Computed values

Q: What does HSE06 give for triclinic BOS in P1?
A: The theoretical E_gap is 2.1 eV.